With GGA-PBEsol, we obtain for the band of the Hf-O stretch of OH bonded to Hf (mixed with the bend of OH bonded to Hf; the lower in wavenumber of 2 such; one mode per cell) at the reacting site before the step O-Hf(C5H5)(OH)2* + H2O → O-Hf(OH)3* + CpH (earlier: HfCp(NMe2)3 binds at O-H and loses NMe2 as HNMe2, then H2O replaces the grafted group's NMe2 with OH, releasing HNMe2 (twice)) on hydroxylated (101) face of α-cristobalite SiO₂ with 4.9 OH nm⁻² present as single silanols (computational cell 1.6 nm² in area) an average length of the bonds undergoing the stretching vibration of 1.984 Å.

With HSE, we obtain for interstitial W in MgZn7Se8 in F-43m (an ordered alloy) (remark: a lower state may be missing; spin-orbit coupling matters here, and is left out; less sure for a partly filled d or f shell; the host's gap may be too narrow; this method missed its lab check) a (3+/2+) CTL above the VBM of 0.90 eV, a (3+/2+) CTL below the CBM of 1.60 eV, a (2+/+) CTL above the VBM of 1.63 eV, a (2+/+) CTL below the CBM of 0.86 eV, a (+/0) CTL above the VBM of 2.35 eV and a (+/0) CTL below the CBM of 0.14 eV.

With TASK on r2SCAN geometries, we obtain for In₂O₃:Br (Ia-3, [Br] = 9.5×10²⁰ cm⁻³, 2.08% of O sites) (periodic dopants in charge state q = 0, undoped lattice parameters from r2SCAN, w/o SOC) (remark: not checked against measurements) an energy shift upon doping of the lowest component of the split valence band maximum of -0.113 eV, a spectral weight in the lowest-energy level arising from valence band edge splitting of 10 %, an E_v(doped) − E_v(undoped) for the second-lowest sublevel of the split edge of -0.020 eV, a spectral weight w of the second-lowest-lying state split from the VB edge of 74 %, an energy shift with doping of the third-lowest level split from the valence band edge of 0.087 eV and a spectral weight of the third-lowest level into which the valence band edge splits of 8 %.

Calculations on gaseous GaMe(OH2) (name: aqua(methyl)gallium) with binary-encounter-Bethe (BEB) theory on G0W0 levels//ωB97X-D3(BJ) (remark: this method missed its lab check) yield a peak total electron-impact ionisation cross-section of 9.96 Å².

With r2SCAN on HSE06 geometries, we obtain for Zr-site Y (Y_Zr) in monoclinic ZrO₂ in P2₁/c (charge 0, spin 1/2, about C1 symmetry, nucleus: Y with 7 O at 2.17 to 2.37 Å, part of the defect, 2.37 Å from the atom with the most spin) (remark: a lower, rearranged state exists) a local spin population from Voronoi analysis of -0.006 electrons.

With HSE, we obtain for Si-site Mg paired with Si-site Al (Mg_Si–Al_Si) in β-Si₃N₄ (ground-state structure at each charge state q) (remark: the pair may not be bound; the supercell may bias an open shell's anisotropy; not checked against measurements) a slope of defect formation energy vs. (001) biaxial tensile strain, charge state -2, Fermi level at VBM of -345 meV/%, a lowest slope of formation energy vs. tensile strain among defect orientations, uniaxial stress along [100], charge -2, Fermi level at the valence band maximum of -155 meV/% and a max. dE_f/dε over orientations (uniaxial stress ∥ [100], tensile ε > 0, q = -2, E_F = E_VBM) of -49 meV/%.

With LDA, we obtain for perovskite SrZrO3 with 1 Al for Zr and 1 Nb for Zr in 8 formula units (lowest arrangement found, stress-free, space group P-1, pseudocubic axes a ≤ b ≤ c) (remark: the same calculation in r2SCAN+rVV10 missed its lab check) a soft phonon frequency for polarization along a of 59 1/cm, a soft-mode frequency (E ∥ b) of 59 1/cm, a c-axis soft-mode frequency of 59 1/cm, a fractional soft-mode contribution to ε_ion along a of 0.25, a relative weight of the soft mode in the phonon part of the permittivity (E ∥ b) of 0.46 and a Δε_soft/ε_ion along c of 0.27.

With r2SCAN ΔSCF on r2SCAN+rVV10 geometries, we obtain for a surface F atom (bonded to Si of the adsorbate; 0.1 Å above the adsorbate-free surface's top heavy atom) beside reacted SiH2I2 (split into FH2ISi (with F from the slab, with no bond to the surface) and I (on Zn)) on ZnO(101̄0) (wurtzite), fluorinated, 11.9 F per square nanometre (surface concentration Γ = 0.75 nm⁻²) (remark: its lab check passed, but had no case like this; the surface is metastable, as it has a lower form; other products may be lower) an E_B(F 1s) (adsorbate-free surface E_vac = 0, calibrated to one experimental line) of 692.67 eV.

Calculations on Zr diffusing by the vacancy mechanism in NbSi₂ in P6₂22 (Nb-site substitutional–vacancy pair, vacancy also on the Nb site) with r²SCAN (remark: not checked against measurements) yield a vacancy–solute binding energy, positive for attraction of 0.14 eV.

Calculations on the 180° polarization domain wall on the (010) plane of orthorhombic HfO₂ (space group No. 29, Pca2_1) (+2% biaxial strain across the polar axis, wall with polar layers in register and the tetragonal pattern reversed (locally Pbca)) with LDA on r2SCAN+rVV10 geometries (remark: not checked against measurements) yield a domain-wall energy of -4.2 mJ/m².

Calculations on Pt impurity in Pd₂Si in P6̄2m (chemical-potential range limited by precipitation of the pure elements or by vacancies forming spontaneously, without other compounds as competing phases) with optB86b-vdW on r2SCAN geometries (remark: the same calculation in r2SCAN missed its lab check) yield an activation energy for Pd-vacancy-mediated diffusion at equilibrium under Pd-rich conditions, referenced to the most stable site of 2.63 eV and an activation energy for Pd-vacancy-mediated diffusion at equilibrium under Si-rich conditions, referenced to the most stable site of 1.62 eV.

With r2SCAN ΔSCF, we obtain for the nearest metal to an H on metal at interstitial H (charge -1) in amorphous Ga-Zn mixed oxide with a molar Ga-to-Zn ratio of 1:2 (remark: not checked against measurements; a learned potential made the glass; without the cell's charged background, about 0.2 eV higher per unit of positive charge; some sites include a lasting rearrangement of the glass; most sites probably have a lower form) a ΔE_B(Ga 2p) relative to the Ga average in the defect-free film (mean of 7 sites where the atom is Ga) of -0.13 eV, a ΔE_B(Ga 2p) relative to the Ga average in the defect-free film (minimum of 7 Ga sites) of -0.50 eV, a shift in Ga 2p core-electron binding energy (ΔCEBE) from the Ga average of the film without defects, maximum of 7 gallium sites of 0.13 eV, a ΔE_B(Zn 2p) relative to the Zn average in the defect-free film (mean of 22 sites where the atom is Zn) of 0.00 eV, a ΔE_B(Zn 2p) relative to the Zn average in the defect-free film (minimum of 22 Zn sites) of -0.42 eV and a shift in Zn 2p core-electron binding energy (ΔCEBE) from the Zn average of the film without defects, maximum of 22 zinc sites of 0.50 eV.